Calculated properties

compound & space group & case & method & remark & result \\
\hline
GaN (wurtzite), Mg content 12.5% and Si content 12.5% of cation sites & - & fully relaxed, one Ga36Mg6Si6N48 SQS, uniform switching through the layered hexagonal (P6_3/mmc) structure & HSE06 on r2SCAN+rVV10 geometries & - & calculated band gap (at the transition state) 2.8 eV \\
zb-Al0.67Sc0.33N:Gd with Gd on 8.33% of cation sites & - & cell and ions relaxed to zero stress, single Al28Sc16Gd4N48 SQS cell & HSE06 on r2SCAN+rVV10 geometries & this method missed its lab check; 4f levels left out & calculated band gap (counting any defect levels) 3.6 eV \\
Sc-doped layered hexagonal GaN (25% of cation sites, layers held flat) & - & -2% biaxial strain relative to the wurtzite phase's (0001) plane, one Ga36Sc12N48 SQS cell & r2SCAN & the same calculation in HSE06 missed its lab check & calculated band gap (counting any defect levels) 2.6 eV \\
La/Ta co-doped tetragonal Hf0.5Zr0.5O2 (P42/nmc) with 12.5% La and 12.5% Ta on the cation sites & - & cell and ions relaxed to zero stress, single Hf12Zr12La4Ta4O64 SQS cell & HSE06 & not checked against measurements; the tetragonal cell is distorted, and is tetragonal only on average & calculated band gap (counting any defect levels) 5.3 eV \\
polar Pca2₁ phase of Hf0.5Zr0.5O2 with 3.12 cat.% Ca and compensating vacancies on 1.56% of O sites & - & (001) thin film, in-plane biaxial strain -2%, one Zr16Hf15CaO63 quasirandom supercell, homogeneous ferroelectric switching along the Pbcm path in which O²⁻ penetrates the cation planes & HSE06 on r2SCAN+rVV10 geometries & - & calculated band gap (at the transition state) 4.9 eV \\
polar orthorhombic (Pca21) HfO2 with Ti on 6.25% of the cation sites & - & (111) thin film, in-plane biaxial strain +2%, one Hf30Ti2O64 quasirandom supercell, homogeneous ferroelectric switching along the Pbcm path in which O²⁻ penetrates the cation planes & HSE06 on r2SCAN+rVV10 geometries & - & calculated band gap (at the transition state) 4.6 eV \\
polar orthorhombic HfO2 (space group Pca2₁) & - & (001) film, equibiaxial strain 0% (tensile positive) & G0W0@r2SCAN on r2SCAN+rVV10 geometries & not checked against measurements & calculated band gap 6.5 eV \\
rutile polymorph of TiO2 & - & (100) layer biaxially strained by +1%, C2/m space group & HSE06 on r2SCAN+rVV10 geometries & not checked against measurements; its symmetry isn't settled & calculated band gap 3.4 eV \\
Ge:ZrO2 in the antipolar Pbca phase, 6.25 cation% Ge & - & polar-phase (001) in-plane lattice, ε∥ = -2%, this phase in its lowest-energy epitaxial orientation, single quasirandom Zr30Ge2O64 supercell & HSE06 on r2SCAN+rVV10 geometries & not checked against measurements & calculated band gap (counting any defect levels) 5.0 eV \\
Si:ZrO2 in the antipolar Pbca phase, 6.25 cation% Si & - & polar-phase (111) in-plane lattice, ε∥ = -1%, this phase in its lowest-energy epitaxial orientation, single quasirandom Zr30Si2O64 supercell & HSE06 on r2SCAN+rVV10 geometries & not checked against measurements & calculated band gap (counting any defect levels) 5.1 eV \\
wurtzite AlN with Be on 4.17% of the cation sites and Zr on 4.17% of the cation sites & - & stress-free, one quasi-random Al44Be2Zr2N48 cell & HSE06 & this method missed its lab check & calculated band gap (counting any defect levels) 5.1 eV \\
Y-doped m-Hf0.5Zr0.5O2 (P21/c), 6.25 cat% Y, with 1.56% compensating O vacancies & - & polar-phase (111) in-plane lattice, ε∥ = +2%, this phase in its lowest-energy epitaxial orientation, single quasirandom Hf15Zr15Y2O63 supercell & LDA & not checked against measurements & calculated band gap (counting any defect levels) 3.6 eV \\
Y-doped monoclinic ZrO2 (P21/c) with 6.25% of cation sites doped, charge-compensating O vacancies on 1.56% of O sites and uncompensated O vacancies on a further 3.12% & - & cell and ions relaxed to zero stress, single Zr30Y2O61 SQS cell & LDA & not checked against measurements & calculated band gap (counting any defect levels) 1.1 eV \\
NiO2 & R-3m & - & r2SCAN+rVV10//rev-vdW-DF2 & on a k-mesh that can miss the band edges & calculated band gap 1.4 eV \\
zb-AlN:Sc with Sc on 41.7% of cation sites & - & cell and ions relaxed to zero stress, single Al28Sc20N48 SQS cell & HSE06 on r2SCAN+rVV10 geometries & this method missed its lab check & calculated band gap (counting any defect levels) 3.9 eV \\
Sr:HfO2 in the antipolar Pbca phase, 3.12 cation% Sr, with compensating V_O on 1.56% of O sites & - & polar-phase (111) in-plane lattice, ε∥ = -3%, this phase in its lowest-energy epitaxial orientation, single quasirandom Hf31SrO63 supercell & HSE06 on r2SCAN+rVV10 geometries & not checked against measurements & calculated band gap (counting any defect levels) 5.7 eV \\
monoclinic (P21/c) ZrO2 with Mn on 6.25% of the cation sites and compensating vacancies on 3.12% of the O sites & - & stress-free, one quasi-random Zr30Mn2O62 cell & HSE06 & not checked against measurements & calculated band gap (counting any defect levels) 4.0 eV \\
AlN (wurtzite), Ga content 8.33% and Lu content 8.33% of cation sites & - & cell and ions relaxed to zero stress, single Al40Ga4Lu4N48 SQS cell & HSE06 & this method missed its lab check & calculated band gap (counting any defect levels) 5.0 eV \\
Er-doped m-HfO2 (P21/c), 12.5 cat% Er, with 3.12% compensating O vacancies & - & cell and ions relaxed to zero stress, single Hf28Er4O62 SQS cell & r2SCAN & not checked against measurements; 4f levels left out & calculated band gap (counting any defect levels) 4.2 eV \\
Fe-doped m-Hf0.5Zr0.5O2 (P21/c), 18.8 cat% Fe, with 4.69% compensating O vacancies & - & cell and ions relaxed to zero stress, single Hf13Zr13Fe6O61 SQS cell & HSE06 on r2SCAN+rVV10 geometries & not checked against measurements; an electronic state is unsure & calculated band gap (counting any defect levels) 3.3 eV \\
tetragonal (P42/nmc) HfO2 with Ga on 18.8% of the cation sites and compensating vacancies on 4.69% of the O sites & - & stress-free, one quasi-random Hf26Ga6O61 cell & LDA & not checked against measurements; the tetragonal cell is distorted, and is tetragonal only on average & calculated band gap (counting any defect levels) 3.9 eV \\
(Si, Ti) co-doped monoclinic HfO2 (P21/c) with 3.12% Si and 3.12% Ti on the cation sites & - & cell and ions relaxed to zero stress, single Hf30SiTiO64 SQS cell & HSE06 & not checked against measurements & calculated band gap (counting any defect levels) 4.8 eV \\
Gd–Sc co-doped polar o-phase HfO2 (Pca2_1) with Gd on 3.12% and Sc on 3.12% of cation sites, compensated by vacancies on 1.56% of O sites & - & cell and ions relaxed to zero stress, single Hf30GdScO63 SQS cell & HSE06 on r2SCAN+rVV10 geometries & not checked against measurements; 4f levels left out & calculated band gap (counting any defect levels) 5.1 eV \\
monoclinic (P21/c) ZrO2 with N on 3.12% of the anion sites and F on 3.12% of the anion sites & - & stress-free, Zr32O60N2F2 cell & r2SCAN & not checked against measurements & calculated band gap (counting any defect levels) 4.0 eV \\
polar Pca2₁ phase of ZrO2 with 6.25 cat.% Ga and compensating vacancies on 1.56% of O sites & - & cell and ions relaxed to zero stress, single Zr30Ga2O63 SQS cell & r2SCAN & not checked against measurements & calculated band gap (counting any defect levels) 4.0 eV \\
tetragonal (P42/nmc) ZrO2 with Sb on 18.8% of the cation sites and compensating vacancies on 4.69% of the O sites & - & stress-free, one quasi-random Zr26Sb6O61 cell & HSE06 on r2SCAN+rVV10 geometries & not checked against measurements; the tetragonal cell is distorted, and is tetragonal only on average & calculated band gap (counting any defect levels) 4.0 eV \\
monoclinic (P21/c) Hf0.5Zr0.5O2 with Al on 12.5% of the cation sites and compensating vacancies on 3.12% of the O sites & - & clamped to the polar phase's (111) plane at +2% biaxial strain, in its own lowest orientation, one quasi-random Hf14Zr14Al4O62 cell & HSE06 on r2SCAN+rVV10 geometries & not checked against measurements & calculated band gap (counting any defect levels) 5.0 eV \\
Dy-doped layered hexagonal GaN (33.3% of cation sites, layers held flat) & - & cell and ions relaxed to zero stress, single Ga32Dy16N48 SQS cell & r2SCAN+rVV10 & the same calculation in HSE06 missed its lab check; 4f levels left out & calculated band gap (counting any defect levels) 1.5 eV \\
Ca4Ti3O10 & P21/c & - & r2SCAN+rVV10 & this method missed its lab check; the Ruddlesden-Popper cell can't hold tilts that may lower it & calculated band gap 2.9 eV \\
scandium- and chlorine-doped TiO2 anatase (1 Sc in place of titanium and 1 Cl in place of oxygen in 8 formula units) & - & energetically most favorable arrangement found, stress-free monoclinic cell (Cm) & LDA & not checked against measurements; functionals give different space groups & calculated band gap 2.1 eV \\
layered hexagonal (held flat) GaN with Sr on 8.33% of the cation sites and Sn on 8.33% of the cation sites & - & stress-free, one quasi-random Ga40Sr4Sn4N48 cell & r2SCAN & the same calculation in HSE06 missed its lab check & calculated band gap (counting any defect levels) 1.1 eV \\
wurtzite ZnO doped with Mg (25% of all cation sites), with the dopants restricted to alternating c-planes & - & σ = 0, Zn36Mg12O48 cell, lowest unconstrained +P → −P path found for 48 f.u. & HSE06 on r2SCAN+rVV10 geometries & - & calculated band gap (at the transition state) 3.1 eV \\